DFT results

Calculations on substitutional Be on the Si site (BeSi) in 4H-SiC (lowest-energy structure taken separately for each charge) with DFT-r2SCAN (remark: the spin is unsure; not checked against measurements) yield an algebraically smallest eigenvalue of Pij, the elastic dipole tensor, in the 0 charge state (positive if the crystal expands) of -3.6 eV, an intermediate principal elastic dipole component, charge 0 (sign convention: positive = expansive) of -3.6 eV and a maximum eigenvalue of the elastic dipole tensor Pij for q = 0 (positive = expansive) of 3.5 eV.
Calculations on the Sn-vacancy pair (SnHf–VHf) in monoclinic HfO2 (in the lowest-lying minimum on its diffusion path) with DFT-PBEsol (remark: a rival form or path lies close; not checked against measurements) yield a lowest principal elastic dipole moment at charge -4 and EF = Ev (positive sign: defect expands the lattice) of 6.5 eV, an intermediate principal value of the elastic dipole tensor (positive = expansive) for charge state -4, Fermi level at the VBM of 10.9 eV and a largest eigenvalue of the defect force-dipole tensor at charge -4, with the Fermi level at the valence band edge (positive when the defect expands the lattice) of 24.7 eV.
With DD-r²SCAN, we obtain for N on O's site next to a vacancy of O in α-Al2O3 (R-3c) (in the lowest form on its migration path) (remark: a rival form or path lies close; not checked against measurements) a lowest principal elastic dipole moment at charge -1 and EF = Ev (positive sign: defect expands the lattice) of -2.8 eV, an intermediate principal value of the elastic dipole tensor (positive = expansive) for charge state -1, Fermi level at the VBM of 3.6 eV and a largest eigenvalue of the defect force-dipole tensor at charge -1, with the Fermi level at the valence band edge (positive when the defect expands the lattice) of 9.0 eV.
With DFT-HSE06, we obtain for O in an interstitial position (O(i)) in wurtzite AlN (in the lowest-lying minimum on its diffusion path) (remark: not checked against measurements) an algebraically smallest eigenvalue of Pij, the elastic dipole tensor, in the 0 charge state (positive if the crystal expands) of 7.2 eV, an intermediate principal elastic dipole component, charge 0 (sign convention: positive = expansive) of 11.7 eV and a maximum eigenvalue of the elastic dipole tensor Pij for q = 0 (positive = expansive) of 17.1 eV.
Calculations on substitutional Sb on the N site (SbN) in wurtzite GaN (lowest-energy structure taken separately for each charge) with DD-r²SCAN (remark: not checked against measurements) yield an algebraically smallest eigenvalue of Pij, the elastic dipole tensor, in the 0 charge state (positive if the crystal expands) of 30.9 eV, an intermediate principal elastic dipole component, charge 0 (sign convention: positive = expansive) of 30.9 eV and a maximum eigenvalue of the elastic dipole tensor Pij for q = 0 (positive = expansive) of 32.0 eV.
With DFT-HSE06, we obtain for the As-Si pair (As(Si)–Si(i)) in diamond cubic Si (No. 227) (lowest-energy structure taken separately for each charge) a lowest principal elastic dipole moment at charge +1 and EF = Ev (positive sign: defect expands the lattice) of 5.7 eV, an intermediate principal value of the elastic dipole tensor (positive = expansive) for charge state +1, Fermi level at the VBM of 7.8 eV and a largest eigenvalue of the defect force-dipole tensor at charge +1, with the Fermi level at the valence band edge (positive when the defect expands the lattice) of 17.7 eV.
With DFT-r2SCAN, we obtain for Ag in an interstitial position (Ag(i)) in C (No. 227) (in the lowest-lying minimum on its diffusion path) (remark: a rival form or path lies close; this method missed its lab check) an algebraically smallest eigenvalue of Pij, the elastic dipole tensor, in the 0 charge state (positive if the crystal expands) of 46.7 eV, an intermediate principal elastic dipole component, charge 0 (sign convention: positive = expansive) of 52.3 eV and a maximum eigenvalue of the elastic dipole tensor Pij for q = 0 (positive = expansive) of 101.9 eV.